When a bilayer of α-In2Se3-type Al2Te3 (fourfold side down) in AbBcA CaAbC stacking (sites lettered from the bottom, anions in capitals) is calculated with HSE06-D3(BJ) on r2SCAN+rVV10 geometries (remark: not checked against measurements; rough, as the gap is nearly or fully closed; sensitive to the layer spacing, which this method didn't relax), the energy relative to the AbBcA BcCaB stacking is 11.87 meV per unit cell.
We ran CCSD(T)//ωB97X-D3(BJ) on the gas-phase dissociation VCl3(NCO) → VCl3 + NCO (remark: not checked against measurements; some of this molecule's thresholds have a large triples correction) and found that its energy required to break the bond at T = 0 K is 3.44 eV.
We ran harmonic transition-state theory on r2SCAN+rVV10//rev-vdW-DF2 on the reaction Ru(C6H6)(chd)* → Ru(cyclo[CH2CHCHCHCHCH])(C6H6)* + H* on Ru(10-11) (chd: 1,3-cyclohexadiene) (remark: the same calculation in rev-vdW-DF2 missed its lab check on barriers) and found that its log10 of the forward rate coefficient in s⁻¹ at 200 °C is 6.4, its log10 of the forward rate coefficient in s⁻¹ at 300 °C is 7.6, its log10 of the forward rate coefficient in s⁻¹ at 400 °C is 8.4 and its log10 of the reaction probability per incident gas molecule at 300 °C is 0.0.
When a freestanding (001)-oriented ZrO<sub>2</sub> thin film 6 cation layers thick, cut from the ferroelectric orthorhombic Pca2_1 phase (polar along c, 1×2 in-plane supercell, 2 ion pairs adsorbed (OH⁻ on the positive side, H⁺ on the negative side), 2 substitutional gallium on zirconium sites and 1 oxygen vacancy per 53 Å² supercell, dopants in the cation plane nearest the negative polar surface) is calculated with r2SCAN+rVV10 (remark: not checked against measurements), the mean change on doping in the bond vectors of cation layer 1, counted from the polarization's positive face is 0.00 Å, the mean change on doping in the bond vectors of cation layer 2, counted from the polarization's positive face is 0.01 Å, the mean change on doping in the bond vectors of cation layer 3, counted from the polarization's positive face is 0.01 Å, the mean change on doping in the bond vectors of cation layer 4, counted from the polarization's positive face is 0.04 Å, the mean change on doping in the bond vectors of cation layer 5, counted from the polarization's positive face is 0.14 Å and the mean change on doping in the bond vectors of cation layer 6, counted from the polarization's positive face is 0.51 Å.
When S on Al's site at the 1/2⟨110⟩ 60° dislocation in Al in Fm-3m (Burgers vector 1/2⟨110⟩, line along ⟨110⟩, glide plane (111), one defect per 8.5 Å of line) is calculated with GGA-PBEsol, the d<sub>NN</sub>(S) in the bulk is 2.41 Å and the Löwdin atomic charge on S (bulk) is -0.09 e.
When aqueous cleavage of the Hf-O bond in Hf(OH)<sub>3</sub>-OY(OH)<sub>2</sub>(H<sub>2</sub>O) (cluster model of doped or mixed HfO<sub>2</sub>) by OH⁻ (3 extra explicit H2O, [etchant] = 1 M, hydrolysis pathway) is calculated with ωB97M-V/C-PCM//B3LYP-D4 (remark: this method missed its lab check; the metal has fewer neighbors than in many solids, so may react far more easily than its film; the metal may hold too few waters; ωB97M-V's barriers on metals are below measured ones; forms with a further bridge, which can be much lower, were left out), the maximum Gibbs energy rise from the reactants or any minimum to a later transition state at 25 °C is 64.0 kJ/mol and the log₁₀(k<sub>TST</sub>/s⁻¹) per bond (25 °C, [etchant] = 1 M) is 1.6.
When a recoiling Te atom in Sb2Te3 (tetradymite structure, bonded to 3 Sb, 140-atom cell at 0 K, at r2SCAN+rVV10's lattice, kicked along [-1 0.34 0.66 -0.45], 100° from pointing at a bonded neighbour, on a line that passes 1.7 Å from the Te atom 3.5 Å ahead, one trajectory after a recoil of 17.2 eV) is calculated with r2SCAN molecular dynamics, the final number of antimony vacancies (V_Sb) is 0.00, the final number of tellurium vacancies (V_Te) is 0.00, the final count of defect atoms (interstitials + shifted atoms + antisites) is 1, the number of same-species replacements is 0.00 and the final distance of the primary recoil atom from its original lattice site is 2.0 Å.
We ran DD-RSH-CAM on a substitutional W impurity at the Al site (W<sub>Al</sub>) in luzonite-type Ga<sub>0.75</sub>Al<sub>0.25</sub>As (atomically ordered alloy) and found that its nearest-neighbour distance d<sub>NN</sub> of W (neighbour: As), charge -1 is 2.43 Å and its off-center distance of the W dopant, charge state -1 is 0.02 Å.
When an extra rhodium atom in a low-density model of amorphous SiO<sub>2</sub> (net charge -1, mean of per-cell minimum-energy sites) is calculated with r²SCAN (remark: this method missed its lab check; the glass is a bond-switching model), the minimum interatomic distance to Rh is 2.01 Å.
When an O atom (bonded to C; O-C 1.18 Å; one of 2 alike) of intact adsorbed dicobalt hexacarbonyl tert-butylacetylene on clean RuAl(110) surface (at a coverage of 1.00/nm²) is calculated with r2SCAN on r2SCAN+rVV10 geometries (remark: partly dissociated, with a bond stretched by over 18%; at best metastable, as a reacted form is lower), the ground-state Bader charge of O is -1.17 e, the Bader atomic charge q(O) in the core-hole final state, hole charge counted is -0.76 e, the Bader electrons gained by the adsorbate upon core-hole creation (overestimates the charge transfer) is 0.93 and the difference between the highest and lowest initial-state O 1s shifts of like atoms is 0.25 eV.
When a single W adatom on Ta(110) with Pd in a quarter of its top layer is calculated with transition-state theory on PBEsol with r2SCAN+rVV10's prefactor (remark: not checked against measurements; the added element's arrangement is assumed; the prefactor is assumed, and may be tenfold off), the atomic exchange rate per path, adatom with surface atom, at 25 °C is 6.3e-05 s⁻¹, the atomic exchange rate per path, adatom with surface atom, at 100 °C is 0.15 s⁻¹, the atomic exchange rate per path, adatom with surface atom, at 250 °C is 1000 s⁻¹ and the atomic exchange rate per path, adatom with surface atom, at 400 °C is 140000 s⁻¹.
We ran r²SCAN on a N–N defect pair (N<sub>O</sub>–N<sub>O</sub>) in o-hafnium oxide in Pca2<sub>1</sub>, orthorhombic (charge +1, at a 3-fold site of O, C1 symmetry, atom: one of the defect's two N, with 1 N, 2 Hf and 1 O as neighbours) and found that its Einstein frequency along the stiffest axis (all other atoms fixed) is 819 cm^-1, its second-highest vibrational wavenumber from the single-atom partial Hessian (all other atoms frozen) is 681 cm^-1 and its Einstein wavenumber along the softest principal axis (all other atoms fixed) is 351 cm^-1.